Simulation summary

We ran r²SCAN+rVV10 on a single Mo adatom on the Cu(111) surface alloy with 25 at.% Ir in the outermost layer (remark: the adatom is metastable, as it's lower once it enters or rearranges the surface; the added element's arrangement is assumed) and found that its energy change on exchange with a surface atom is -1.230 eV.

We ran r²SCAN+rVV10 on a single Co adatom on the Mo(110) surface alloy with 25 at.% Si in the outermost layer (remark: functionals disagree on its spin; the added element's arrangement is assumed) and found that its energy change on exchange with a surface atom is -0.210 eV.